Simulation summary

monoclinic (P21/c) ZrO2 with Y on 6.25% of the cation sites, compensating vacancies on 1.56% of the O sites and uncompensated vacancies on 1.56% of the O sites, stress-free, one quasi-random Zr30Y2O62 cell / r2SCAN+rVV10 / unit-cell angle β 99.1 deg / V/N$_{cation}$ 35.45 Å^3
P21/c monoclinic phase of HfO$_{2}$ with La dopants on 12.5% of cation sites and W co-dopants on 6.25%, zero stress, one Hf$_{26}$La$_{4}$W$_{2}$O$_{64}$ special quasirandom structure (SQS) / r2SCAN+rVV10 (remark: the monoclinic phase is strongly distorted) / unit-cell angle β 96.4 deg / V/N$_{cation}$ 36.20 Å^3
Hf$_{0.5}$Zr$_{0.5}$O$_{2}$:Y,Gd (P21/c monoclinic), Y on 3.12% and Gd on 3.12% of cation sites, compensating vacancies on 1.56% of O sites, zero stress, one Hf$_{15}$Zr$_{15}$YGdO$_{63}$ special quasirandom structure (SQS) / r2SCAN+rVV10 / unit-cell angle β 99.2 deg / V/N$_{cation}$ 35.18 Å^3
P21/c monoclinic phase of HfO$_{2}$ with La dopants on 6.25% of cation sites and Ta co-dopants on 6.25%, zero stress, one Hf$_{28}$La$_{2}$Ta$_{2}$O$_{64}$ special quasirandom structure (SQS) / r2SCAN+rVV10 / unit-cell angle β 98.8 deg / V/N$_{cation}$ 34.86 Å^3
P21/c monoclinic phase of Hf$_{0.5}$Zr$_{0.5}$O$_{2}$ with Sn dopants occupying 12.5% of cation sites, zero stress, one Hf$_{14}$Zr$_{14}$Sn$_{4}$O$_{64}$ special quasirandom structure (SQS) / r2SCAN+rVV10 / unit-cell angle β 98.8 deg / V/N$_{cation}$ 34.67 Å^3
P21/c monoclinic phase of HfO$_{2}$ with Zr dopants occupying 25% of cation sites, zero stress, one Hf$_{24}$Zr$_{8}$O$_{64}$ special quasirandom structure (SQS) / r2SCAN+rVV10 / unit-cell angle β 99.2 deg / V/N$_{cation}$ 34.44 Å^3
P21/c monoclinic phase of HfO$_{2}$ with Mg dopants on 6.25% of cation sites and Ta co-dopants on 12.5%, zero stress, one Hf$_{26}$Ta$_{4}$Mg$_{2}$O$_{64}$ special quasirandom structure (SQS) / r2SCAN+rVV10 / unit-cell angle β 99.2 deg / V/N$_{cation}$ 33.78 Å^3
P21/c monoclinic phase of Hf$_{0.5}$Zr$_{0.5}$O$_{2}$ with Ce dopants occupying 6.25% of cation sites, on a (001) polar-phase template at +1% epitaxial strain, in its own energetically favored orientation, one Hf$_{15}$Zr$_{15}$Ce$_{2}$O$_{64}$ quasirandom configuration / r2SCAN+rVV10 / unit-cell angle β 98.8 deg / V/N$_{cation}$ 35.27 Å^3 / mean biaxial stress (tension positive) 3.3 GPa
P21/c monoclinic phase of ZrO$_{2}$ with La dopants on 12.5% of cation sites and Nb co-dopants on 12.5%, zero stress, one Zr$_{24}$La$_{4}$Nb$_{4}$O$_{64}$ special quasirandom structure (SQS) / r2SCAN+rVV10 / unit-cell angle β 98.3 deg / V/N$_{cation}$ 35.84 Å^3
P21/c monoclinic phase of HfO$_{2}$ with Ti dopants occupying 18.8% of cation sites, zero stress, one Hf$_{26}$Ti$_{6}$O$_{64}$ special quasirandom structure (SQS) / r2SCAN+rVV10 / unit-cell angle β 99.3 deg / V/N$_{cation}$ 33.38 Å^3
monoclinic (P21/c) Hf0.5Zr0.5O2 with S on 3.12% of the anion sites, stress-free, one quasi-random Hf16Zr16O62S2 cell / r2SCAN+rVV10 / unit-cell angle β 98.8 deg / V/N$_{cation}$ 34.86 Å^3
P21/c monoclinic phase of Hf$_{0.5}$Zr$_{0.5}$O$_{2}$ with Al dopants on 9.38% of cation sites and P co-dopants on 9.38%, zero stress, one Hf$_{13}$Zr$_{13}$Al$_{3}$P$_{3}$O$_{64}$ special quasirandom structure (SQS) / r2SCAN+rVV10 / unit-cell angle β 98.6 deg / V/N$_{cation}$ 34.22 Å^3
monoclinic (P21/c) Hf0.5Zr0.5O2 with La on 3.12% of the cation sites, Sc on 3.12% of the cation sites and compensating vacancies on 1.56% of the O sites, stress-free, one quasi-random Hf15Zr15LaScO63 cell / r2SCAN+rVV10 / unit-cell angle β 99.0 deg / V/N$_{cation}$ 34.89 Å^3
monoclinic ZrO$_{2}$, space group P21/c, doped with manganese (9.38% of cation sites) and containing 4.69% compensating oxygen vacancies, zero stress, one Zr$_{29}$Mn$_{3}$O$_{61}$ special quasirandom structure (SQS) / r2SCAN+rVV10 / unit-cell angle β 99.3 deg / V/N$_{cation}$ 35.05 Å^3 / M$_{tot}$ per cell (spin only, FM start) 15 Bohr magnetons
monoclinic HfO$_{2}$, space group P21/c, doped with indium (6.25% of cation sites) and containing 1.56% compensating oxygen vacancies, on a (001) polar-phase template at 0% epitaxial strain, in its own energetically favored orientation, one Hf$_{30}$In$_{2}$O$_{63}$ quasirandom configuration / r2SCAN+rVV10 / unit-cell angle β 98.7 deg / V/N$_{cation}$ 34.20 Å^3 / mean biaxial stress (tension positive) -0.6 GPa
monoclinic (P21/c) Hf0.5Zr0.5O2 with Ce on 12.5% of the cation sites, clamped to the polar phase's (001) plane at +2% biaxial strain, in its own lowest orientation, one quasi-random Hf14Zr14Ce4O64 cell / r2SCAN+rVV10 / unit-cell angle β 99.1 deg / V/N$_{cation}$ 35.88 Å^3 / mean biaxial stress (tension positive) 0.3 GPa